Task: estimate the PET-OMat-S (machine-learned potential) result for FeSi-type RuGe (ε_biax = +1.5% in the (111) plane).
Answer: Tr(κL)/3 at room temperature 4.252 W/mK, κ_lat ⊥ c at room temperature 4.187 W/mK, c-axis lattice thermal conductivity at room temperature 4.382 W/mK and orientation-averaged phonon thermal conductivity at room temperature for isotopically pure material 4.325 W/mK